r2SCAN+rVV10 predicts that isolated Zn atom on suspended pristine graphene (remark: this method missed its lab check) has an E_b at the lowest-energy site, relative to the free atom (positive = bound) of 0.15 eV, a transition-state energy relative to the isolated atom, for passage through the sheet of 10.27 eV, an energy relative to bulk Zn at its deepest site of 1.54 eV and an energy change on moving one Zn atom from the bulk to the transition state for crossing the sheet of 11.95 eV.
HSE06 at r2SCAN's lattice gives a defect pair of a nitrogen dopant on an oxygen site and hydrogen at an interstitial site in hexagonal lanthanum oxide (charge 0, at a 6-fold site of O, C3v symmetry) a H...O separation between the hydrogen of the defect and the closest acceptor it points towards of 2.559 Å and a N–H bond length at the defect of 1.020 Å.
r2SCAN gives an iron dopant on a gallium site in zinc-blende gallium arsenide [F-43m] an iron Bader net charge at a total defect charge of 0 of 0.85 e and an iron Bader net charge at a total defect charge of -1 of 0.73 e.
r2SCAN ΔSCF on r2SCAN+rVV10 geometries predicts that a C atom (in C2H5Zn; bonded to 3 H and C) of reacted ZnEt2 (split into C2H5Zn (on W) and C2H5 (on W)) on clean W(110) (0.88 nm⁻² coverage) (remark: not checked against measurements; other products may be lower; a charge-transfer final state, so the main line may lie higher) has a shift in carbon 1s binding energy from that of C bonded to 3 H and C in diethylzinc (DEZ) vapor, once the pre-adsorption surface work function is added of -1.18 eV and a final-state (screening) part of the C 1s shift (relative to C bonded to 3 H and C in gaseous ZnEt2, after adding the adsorbate-free surface's work function) of -1.82 eV.
RPBE//r2SCAN+rVV10 predicts that the reaction HF(g) → HF(surface, split or whole) on monoclinic HfO2(-111) bearing 2.3 terminal and 2.3 bridging OH groups per nm², after uptake of 0.8 HF per nm² (simulation cell with a 1.31 nm² cross-section parallel to the surface) (remark: not checked against measurements) has an avg. reaction energy, zero to current coverage of -1.50 eV.
r2SCAN gives an O atom (bonded to 1 In and 2 Ga; 2.33 Å from the defect) at an O vacancy holding one H (charge -1; as H on metal; the missing O was bonded to 3 In and 1 Ga; nearest metals In at 1.8 Å, In at 2.4 Å, Ga at 2.6 Å, In at 3.5 Å and In at 3.6 Å) in amorphous phase of In-Ga-Zn-O with 2:1:1 cation stoichiometry (remark: such values missed their lab check; a learned potential made the glass; it may ionize in a larger cell; metals trap two of the electrons, and in HSE06 such forms are almost never as stable as charge +1; includes a lasting rearrangement of the glass) a C_Q (e²qQ/h) of ¹⁷O of 3.35 MHz and an EFG tensor asymmetry of 0.85.
LAK on r2SCAN geometries predicts that an In atom (bonded to 5 O; 3.50 Å from the defect) at an O vacancy holding one H (charge -1; as H on metal; the missing O was bonded to 2 In, 1 Ga and 1 Zn; nearest metals Zn at 1.9 Å, In at 2.0 Å, In at 2.5 Å, Ga at 2.6 Å and Zn at 3.2 Å) in amorphous phase of In-Ga-Zn-O with 2:1:2 cation stoichiometry (remark: such values missed their lab check, which had only other elements; a learned potential made the glass; metals trap two of the electrons, and in HSE06 such forms are almost never as stable as charge +1) has a quadrupole coupling constant C_Q of ¹¹⁵In of 255 MHz.
r2SCAN on HSE06 geometries predicts that a defect pair of a silicon dopant on a gallium site and a native oxygen interstitial in IGZO [P2/m] (Ga and Zn ordered in rows, charge 0, spin 1/2, about C1 symmetry, nucleus: Ga with 5 O at 1.83 to 2.16 Å, 3.46 Å from the atom with the most spin) (remark: this charge is never the stable one) has a ⁶⁹Ga nuclear quadrupole coupling eQV_zz/h of -27.2 MHz and a spin density integrated over the atom's Voronoi cell of -0.001 electrons.
r2SCAN + Boltzmann transport (3- and 4-phonon and isotope scattering) gives rutile germanium dioxide (directionally averaged) (remark: not checked against measurements) a lattice thermal conductivity (T = 300 K, boundary mean free path Λ_b = 20 nm) of 15.3 W m-1 K-1, a lattice thermal conductivity (T = 300 K, boundary mean free path Λ_b = 100 nm) of 28.4 W m-1 K-1 and a lattice thermal conductivity (T = 300 K, boundary mean free path Λ_b = 1000 nm) of 43.8 W m-1 K-1.
harmonic transition-state theory on r2SCAN+rVV10//rev-vdW-DF2 predicts that the reaction Zn(C2H5)2* + MoO2I2* → Zn(C2H5)2I* + MoO2I* on Mo(110) (remark: the same calculation in rev-vdW-DF2 missed its lab check on barriers; only an estimate, as no saddle converged; a reactant or product has no intact minimum) has a log10 of the forward reaction rate per site in s⁻¹ at unit coverages and 200 °C of 0.8, a log10 of the forward reaction rate per site in s⁻¹ at unit coverages and 300 °C of 2.7 and a log10 of the forward reaction rate per site in s⁻¹ at unit coverages and 400 °C of 4.1.
r2SCAN gives the tungsten carbide(0001) surface [P-6m2] (WC-type structure, 17.0 Å slab, with a stepped cut in a cell of 5.82 × 5.82 Å at 60°, on one of the slab's two faces, for the W atom 1.41 Å below the outermost atom) a QTAIM atomic charge of 1.14 e and a minimum W-C distance of 2.142 Å.
rev-vdW-DF2 gives the reaction cyclo[CH(CH2CH3)CH2CH2CH2CH2]* → cyclo[C(CH2CH3)CH2CH2CH2CH2]* + H* on Ir(211) a carbon-hydrogen distance in the activated complex (bond being broken) of 1.52 Å, an absolute value of the transition-state imaginary frequency, frozen slab of 643 cm⁻¹, a net Bader charge of the adsorbate at the transition state of 0.12 e and a ZPE difference between transition state and initial state of -0.09 eV.
r2SCAN predicts that Al0.75Sc0.25N (wurtzite), Ga content 8.33% of cation sites ((0001)-oriented film at -3% biaxial strain, single Al32Sc12Ga4N48 special quasirandom structure) (remark: the same calculation in r2SCAN+rVV10 missed its lab check) has an electronic dielectric constant in the basal plane of 4.84 and an ε_∞,∥ of 5.04.
TASK gives an N dangling bond (backed by two Si) with added H near the interface of SiO2 on Si3N4 (model 2) (1.2 Å into the a-Si3N4 from interface 2) (remark: one site in one model; one charge is only metastable; the glass itself may hold the carrier; a lower structure may be missing; the same calculation in HSE06 missed its lab check) a +2/+1 CTL referenced to the VBM of amorphous Si3N4 of -0.10 eV.
r2SCAN gives an oxygen–silicon divacancy in zircon (ZrSiO4) (charge state -2) (remark: such values missed their lab check) a mean initial-state O 1s binding energy shift of 2 atoms at 3.7 Å from the defect centre, relative to the pristine crystal of -0.30 eV, an initial-state O 1s core-level binding energy shift relative to the pristine crystal for an atom 4.1 Å from the defect center of -0.65 eV and a mean initial-state O 1s binding energy shift of 2 atoms at 4.6 Å from the defect centre, relative to the pristine crystal of -0.98 eV.
RPBE gives diffusion of the pair of substitutional Si and a vacancy on Ti sites along the Σ3 (111)[1-10] symmetric tilt grain boundary in rock-salt TiN (remark: not checked against measurements) a defect segregation energy with respect to bulk TiN (negative = bound) of 0.11 eV.
r2SCAN+rVV10 gives Al,Ge-codoped m-Hf0.5Zr0.5O2 (P21/c), 6.25% Al and 3.12% Ge per cation site, compensating V_O on 1.56% of O sites (relaxed lattice parameters and positions (zero stress), one Zr15Hf14Al2GeO63 SQS, no configurational averaging) (remark: not checked against measurements) an ε_∞ (mean) of 4.61.
ωB97X-D3(BJ) gives gaseous HfCl(NMe2)3⁺ (doublet, cation of: chlorotris(dimethylamido)hafnium) a zero-point vibrational energy (ZPVE) of 6.703 eV.
HSE06 predicts that phosphorus at an interstitial site in zirconia [Pca21] (remark: the guest may have taken a host atom's site; this charge state isn't settled) has a nearest-neighbour distance d_NN of P (neighbour: Zr), charge -3 of 2.40 Å.
LDA predicts that Na-Ga co-doped wurtzite ZnO with 8.33% Na and 8.33% Ga on the cation sites (relaxed lattice parameters and positions (zero stress), one Zn40Na4Ga4O48 SQS, no configurational averaging) (remark: not checked against measurements) has an a-axis lattice constant of 3.212 Å and a lattice constant c of 5.166 Å.
r2SCAN+rVV10 on rev-vdW-DF2 geometries gives an ordered monolayer of the phosphonic acid C10H6F17O3P (R-PO(OH)2 → RPO3H* + H*, R = 1H,1H,2H,2H-perfluorodecyl, H* on a surface anion) on clean Cu2O(111) surface (remark: not checked against measurements; a non-stoichiometric surface may be more stable; a small difference, which magnifies errors; at one density or more, includes a rearrangement of the surface; at one density or more, a proton has passed between the heads, so the equation gives their average form) a ΔE per added molecule (2.15 → 3.23 molecules/nm², ΔE < 0 favorable) of -3.2 eV.
ωB97X-D3(BJ) predicts that the transition state of the gas-phase silylation Ni(acac)2 + Si2H6 → Ni(SiH3)(acac) + SiH3OC(CH3)(CHC(CH3)(O)) (triplet path; acac: acetylacetonate) has a length of the forming Si–O bond of 1.83 Å and a Si–O Mayer bond order (forming bond) of 0.61.
rev-vdW-DF2//r2SCAN+rVV10 predicts that CoCp2 adsorbed on α-cristobalite SiO2(101) with 2.4 OSiMe3 and 2.4 OH per nm² (coverage 0.61 per nm², intact) (remark: not checked against measurements; distant slab atoms move, so it may depend on the cell's size; one of several forms of this termination) has an E_ads (negative for stable adsorption) of -0.40 eV.
HSE06 (partly with r2SCAN force constants) + T-matrix and Boltzmann transport gives a magnesium dopant on a silicon site in beta-silicon nitride (charge q = 0, 2S = 2, direction-averaged) (remark: the same calculation in r2SCAN missed its lab check; leaves out scattering by the defect's spin or reorientation; this method makes the pure crystal's conductivity far too high; a defect's relative effect may be much too large; the force constants are rough) a number density of defects degrading the 300 K lattice thermal conductivity by 10% of 3.1e+18 per cm³ and a number density of defects degrading the 300 K lattice thermal conductivity by 50% of 4.3e+19 per cm³.
ωB97M-V//ωB97X-D3(BJ) predicts that the gas-phase dissociation Rh(Me-amd)(cod)⁻ → Rh(Me-amd)⁻ + cod (Me-amd: N,N'-dimethylacetamidinato, cod: 1,5-cyclooctadiene) (remark: not checked against measurements; a ground state's spin is unsure; the ion is at best metastable) has a reaction energy for dissociation at 0 K of 2.97 eV.
detailed balance with unit sticking on r2SCAN+rVV10//rev-vdW-DF2 gives CH3Br(ads) on Al3Sc(111) with Al/Sc termination (remark: the same calculation in rev-vdW-DF2 missed its lab check on binding energies) a common logarithm of the desorption rate coefficient k_des in s⁻¹ at 200 °C of 8.2, a common logarithm of the desorption rate coefficient k_des in s⁻¹ at 300 °C of 9.3 and a common logarithm of the desorption rate coefficient k_des in s⁻¹ at 400 °C of 10.0.
HISS + transition-state theory with a kT/h prefactor predicts that near-interface oxygen vacancy in a-HfO2/a-SiO2 (1.5 Å into the amorphous SiO2 from interface 1, total charge +2, reaction: H in the O vacancy + H on a nearby anion → the vacancy + H2) (remark: one path at one site in one model; more than one step, with one saddle converged; not checked against measurements) has a log10(k_rev/s⁻¹) with zero-point energy correction at 125 °C of -5.7 and a log10(k_rev/s⁻¹) with zero-point energy correction at 400 °C of 2.1.
r2SCAN+rVV10 gives MoO2Cl2 adsorbed on a full inhibitor layer of methanesulfonic acid (bound by MeSO3H + OH* → CH3SO3* + H2O; 3.6 per nm²), less one molecule per cell, on amorphous Al2O3 with 7.2 OH per nm² (1.11 nm² cell) (remark: not checked against measurements; includes a rearrangement of the surface; one patch of a glass that a learned potential made; the slab has a lower form) an adsorption energy for molecular (undissociated) adsorption, negative if favorable of -1.29 eV.
a collision-limit estimate on ωB97M-V//PBE0-D3(BJ) predicts that the gas-phase reaction GaCl2(dmp) → GaCl2 + dmp (dmp: 3-dimethylaminopropyl) (remark: not checked against measurements) has a log10(k∞,max/s⁻¹) at 200 °C of -23.8, a log10(k∞,max/s⁻¹) at 300 °C of -15.9 and a log10(k∞,max/s⁻¹) at 400 °C of -10.4.
RPBE//rev-vdW-DF2 gives atomic H adsorbed on Ru(0001) precovered with 1.3 dmbd per nm² (1.59 nm² cell, dmbd: 2,3-dimethylbutadiene) (remark: the same calculation in rev-vdW-DF2 missed its lab check on clean surfaces; the clean surface's cell may differ in width) a change in adsorption energy relative to the clean surface (positive = weaker binding) of -0.01 eV.
transition-state theory on r2SCAN+rVV10 predicts that the reaction Ta(NMe2)5 → Ta(NMe2)4* + NMe2* (Ta(NMe2)5 = pentakis(dimethylamido)tantalum) at a full inhibitor layer of acetic acid (bound by AcOH → C2H3O2* + ½ H2; 6.7 per nm²) on clean Cu(111) (surface cell area 1.48 nm², p = 10 Pa) (remark: not checked against measurements; a product has no bond to the surface, and might desorb; a surface atom is drawn up, over an unknown barrier; from a constrained structure, not a true saddle; the inhibitors move aside, over an unknown barrier; the product can fall back, so it assumes a further step that takes 1 s; with estimated vibrations) has a log10(r_net / s⁻¹) per site at 150 °C, competing reactions neglected of -39.0, a log10(r_net / s⁻¹) per site at 250 °C, competing reactions neglected of -34.5 and a log10(r_net / s⁻¹) per site at 350 °C, competing reactions neglected of -31.3.
LDA predicts that Al0.75Sc0.25N (wurtzite), Gd content 2.08% of cation sites (zero external stress, single Al35Sc12GdN48 SQS cell, concerted ferroelectric switching via layered hexagonal geometry) (remark: not checked against measurements) has an energy barrier for polarization reversal of 88.7 meV per formula unit and a ΔE(reversed − initial), same dopant site occupancy of 8.9 meV per formula unit.